DFT results

Formula & Space group & Method & Offset of the lowest direct gap above the band gap computed with DD-r²SCANH [eV] \\
\hline
ZrSn2O6 & Pnnm & DD-r2SCANH with spin-orbit coupling & 0.00 \\
WBSe3 & R3m & DD-r2SCANH with spin-orbit coupling & 0.17 \\
GaSiAsSe & R3m & DD-r2SCANH with spin-orbit coupling & 0.77 \\
KAsS2 & C2/c & DD-r2SCANH with spin-orbit coupling & 0.10 \\